Q: What does scalar-relativistic LDA give for an isolated P⁰–Te⁰ atom pair (lowest-energy state found, with respect to the isolated atoms) (remark: not checked against measurements)?
A: The E_int at R = 0.6 Å is 849.6 eV, the E_int at R = 0.7 Å is 511.9 eV, the E_int at R = 0.8 Å is 312.9 eV, the E_int at R = 0.9 Å is 198.6 eV, the E_int at R = 1 Å is 130.6 eV and the E_int at R = 1.1 Å is 87.77 eV.

Task: estimate the scalar-relativistic CCSD(T) result for an isolated Cu⁰–Mo⁰ atom pair (lowest-energy state found, with respect to the isolated atoms) (remark: not checked against measurements; less sure, as one determinant describes the pair poorly).
Answer: E_int at R = 1 Å 118.9 eV, E_int at R = 1.1 Å 74.55 eV, E_int at R = 1.2 Å 47.05 eV, E_int at R = 1.3 Å 29.90 eV, E_int at R = 1.5 Å 11.80 eV and E_int at R = 1.6 Å 7.148 eV

Q: What does scalar-relativistic LDA give for an isolated Li⁰–S⁰ atom pair (lowest-energy state found, with respect to the isolated atoms) (remark: not checked against measurements)?
A: The E_int at R = 1.2 Å is 6.117 eV, the E_int at R = 1.3 Å is 3.042 eV, the E_int at R = 1.4 Å is 0.854 eV, the E_int at R = 1.5 Å is -0.659 eV and the E_int at R = 1.6 Å is -1.672 eV.

Task: estimate the scalar-relativistic PBE0 result for an isolated Co⁰–Sb⁰ atom pair (lowest-energy state found, with respect to the isolated atoms) (remark: not checked against measurements).
Answer: E_int at R = 0.7 Å 643.1 eV, E_int at R = 0.8 Å 395.1 eV, E_int at R = 0.9 Å 249.7 eV, E_int at R = 1 Å 159.3 eV, E_int at R = 1.1 Å 100.1 eV and E_int at R = 1.2 Å 63.25 eV

Task: estimate the scalar-relativistic r2SCAN result for an isolated pair of neutral S and La atoms (lowest electronic state found, relative to the separate atoms) (remark: not checked against measurements; r2SCAN's free La atom has a configuration that isn't the lowest in CCSD(T)).
Answer: E_int at R = 1.6 Å 9.682 eV, E_int at R = 1.8 Å 0.156 eV, E_int at R = 2 Å -4.149 eV and E_int at R = 2.2 Å -5.790 eV

Q: What does scalar-relativistic MP2 give for an isolated O⁰–Ag⁰ atom pair (lowest-energy state found, with respect to the isolated atoms) (remark: not checked against measurements)?
A: The E_int at R = 0.2 Å is 7136.6 eV, the E_int at R = 0.25 Å is 4427.6 eV, the E_int at R = 0.3 Å is 2885.7 eV, the E_int at R = 0.35 Å is 1975.4 eV, the E_int at R = 0.4 Å is 1410.9 eV and the E_int at R = 0.45 Å is 1034.0 eV.

Q: What does scalar-relativistic LDA give for an isolated He⁰–Bi⁰ atom pair (lowest-energy state found, with respect to the isolated atoms) (remark: not checked against measurements)?
A: The E_int at R = 0.35 Å is 777.5 eV, the E_int at R = 0.4 Å is 552.1 eV, the E_int at R = 0.45 Å is 401.3 eV and the E_int at R = 0.5 Å is 298.3 eV.

Q: What does scalar-relativistic LDA give for an isolated Fe⁰–Os⁰ atom pair (lowest-energy state found, with respect to the isolated atoms) (remark: not checked against measurements)?
A: The E_int at R = 0.7 Å is 700.7 eV, the E_int at R = 0.8 Å is 388.7 eV and the E_int at R = 0.9 Å is 221.7 eV.

Q: What does scalar-relativistic PBE0 give for an isolated Na⁰–Ca⁰ atom pair (lowest-energy state found, with respect to the isolated atoms) (remark: not checked against measurements)?
A: The E_int at R = 1.5 Å is 10.94 eV, the E_int at R = 1.6 Å is 8.021 eV, the E_int at R = 1.8 Å is 4.670 eV, the E_int at R = 2 Å is 2.973 eV, the E_int at R = 2.2 Å is 1.982 eV and the E_int at R = 2.4 Å is 1.273 eV.

Task: estimate the scalar-relativistic LDA result for an isolated O⁰–Tc⁰ atom pair (lowest-energy state found, with respect to the isolated atoms) (remark: not checked against measurements).
Answer: E_int at R = 1 Å 29.55 eV, E_int at R = 1.1 Å 13.04 eV, E_int at R = 1.2 Å 3.330 eV, E_int at R = 1.3 Å -2.274 eV, E_int at R = 1.4 Å -5.271 eV and E_int at R = 1.5 Å -6.598 eV

Task: estimate the scalar-relativistic MP2 result for an isolated H⁰–Os⁰ atom pair (lowest-energy state found, with respect to the isolated atoms) (remark: not checked against measurements; lacks spin-orbit coupling, which matters here).
Answer: E_int at R = 1 Å 5.905 eV, E_int at R = 1.1 Å 2.022 eV, E_int at R = 1.2 Å -0.306 eV and E_int at R = 1.3 Å -1.630 eV

Q: What does scalar-relativistic LDA give for an isolated Mn⁰–Se⁰ atom pair (lowest-energy state found, with respect to the isolated atoms) (remark: not checked against measurements)?
A: The E_int at R = 0.6 Å is 762.8 eV, the E_int at R = 0.7 Å is 456.4 eV, the E_int at R = 0.8 Å is 277.3 eV, the E_int at R = 0.9 Å is 168.4 eV, the E_int at R = 1 Å is 102.5 eV and the E_int at R = 1.1 Å is 63.19 eV.

Task: estimate the scalar-relativistic CCSD(T) result for an isolated Rb⁰–Cd⁰ atom pair (lowest-energy state found, with respect to the isolated atoms) (remark: not checked against measurements).
Answer: E_int at R = 2.6 Å 1.390 eV, E_int at R = 2.8 Å 0.796 eV, E_int at R = 3 Å 0.431 eV, E_int at R = 3.25 Å 0.174 eV and E_int at R = 3.5 Å 0.046 eV

Task: estimate the scalar-relativistic Hartree-Fock result for an isolated Ne⁰–Ba⁰ atom pair (lowest-energy state found, with respect to the isolated atoms) (remark: not checked against measurements).
Answer: E_int at R = 1.2 Å 43.13 eV, E_int at R = 1.3 Å 30.38 eV, E_int at R = 1.4 Å 21.73 eV, E_int at R = 1.5 Å 15.58 eV, E_int at R = 1.6 Å 11.13 eV and E_int at R = 1.8 Å 5.581 eV

Q: What does scalar-relativistic MP2 give for an isolated B⁰–Si⁰ atom pair (lowest-energy state found, with respect to the isolated atoms) (remark: not checked against measurements)?
A: The E_int at R = 0.07 Å is 9135.2 eV, the E_int at R = 0.1 Å is 5436.4 eV, the E_int at R = 0.125 Å is 3821.1 eV, the E_int at R = 0.15 Å is 2823.1 eV, the E_int at R = 0.2 Å is 1717.2 eV and the E_int at R = 0.25 Å is 1147.5 eV.

Q: What does scalar-relativistic MP2 give for an isolated H⁰–Mo⁰ atom pair (lowest-energy state found, with respect to the isolated atoms) (remark: not checked against measurements)?
A: The E_int at R = 1.3 Å is -0.471 eV and the E_int at R = 1.4 Å is -1.380 eV.

Task: estimate the scalar-relativistic Hartree-Fock result for an isolated Kr⁰–Xe⁰ atom pair (lowest-energy state found, with respect to the isolated atoms) (remark: the same calculation in r2SCAN missed its lab check on noble gases' repulsion below 80 eV).
Answer: E_int at R = 3.5 Å 0.181 eV and E_int at R = 3.75 Å 0.083 eV

Task: estimate the scalar-relativistic MP2 result for an isolated Y⁰–Os⁰ atom pair (lowest-energy state found, with respect to the isolated atoms) (remark: not checked against measurements).
Answer: E_int at R = 0.4 Å 6882.6 eV, E_int at R = 0.7 Å 1036.1 eV, E_int at R = 0.8 Å 617.8 eV, E_int at R = 0.9 Å 371.3 eV and E_int at R = 1 Å 223.9 eV

Task: estimate the scalar-relativistic ωB97M-V result for an isolated pair of neutral Co and In atoms (lowest electronic state found, relative to the separate atoms) (remark: not checked against measurements).
Answer: E_int at R = 2.2 Å -0.642 eV

Task: estimate the scalar-relativistic CCSD(T) result for an isolated pair of neutral Cu and Rb atoms (lowest electronic state found, relative to the separate atoms) (remark: not checked against measurements).
Answer: E_int at R = 2.4 Å -0.997 eV

Q: What does scalar-relativistic LDA give for an isolated Mg⁰–Ni⁰ atom pair (lowest-energy state found, with respect to the isolated atoms) (remark: not checked against measurements)?
A: The E_int at R = 1.6 Å is 1.536 eV, the E_int at R = 1.8 Å is -0.461 eV, the E_int at R = 2 Å is -1.210 eV and the E_int at R = 2.2 Å is -1.534 eV.

Task: estimate the scalar-relativistic CCSD(T) result for an isolated In⁰–I⁰ atom pair (lowest-energy state found, with respect to the isolated atoms) (remark: not checked against measurements).
Answer: E_int at R = 2.4 Å -2.838 eV

Task: estimate the scalar-relativistic Hartree-Fock result for an isolated pair of neutral As and W atoms (lowest electronic state found, relative to the separate atoms) (remark: not checked against measurements; lacks spin-orbit coupling, which matters here).
Answer: E_int at R = 1.6 Å 14.50 eV, E_int at R = 1.8 Å 5.219 eV, E_int at R = 2 Å 1.335 eV and E_int at R = 2.2 Å -0.207 eV

Q: What does scalar-relativistic ωB97M-V give for an isolated pair of neutral Na and Ar atoms (lowest electronic state found, relative to the separate atoms) (remark: not checked against measurements)?
A: The E_int at R = 0.9 Å is 80.40 eV, the E_int at R = 1 Å is 57.40 eV, the E_int at R = 1.1 Å is 41.91 eV, the E_int at R = 1.2 Å is 30.40 eV, the E_int at R = 1.3 Å is 21.61 eV and the E_int at R = 1.4 Å is 15.09 eV.